First-principles data

Task: estimate the transition-state theory on PBEsol with r2SCAN+rVV10's prefactor result for the W monomer on a monolayer of Ta strained pseudomorphically to Mo(110) (remark: not checked against measurements; the added element's arrangement is assumed).
Answer: rate per path of hopping in the easiest direction (25 °C) 66 s⁻¹, rate per path of hopping in the easiest direction (100 °C) 8400 s⁻¹, rate per path of hopping in the easiest direction (250 °C) 2.1e+06 s⁻¹ and rate per path of hopping in the easiest direction (400 °C) 4.5e+07 s⁻¹

Q: What does transition-state theory on r2SCAN+rVV10 give for the Co monomer on a monolayer of Ag strained pseudomorphically to Ru(0001) (remark: not checked against measurements; the added element's arrangement is assumed; only a scale, as the barrier is under 3 kT)?
A: The rate per path of hopping in the easiest direction (25 °C) is 3.3e+11 s⁻¹, the rate per path of hopping in the easiest direction (100 °C) is 4.7e+11 s⁻¹, the rate per path of hopping in the easiest direction (250 °C) is 7.1e+11 s⁻¹ and the rate per path of hopping in the easiest direction (400 °C) is 8.9e+11 s⁻¹.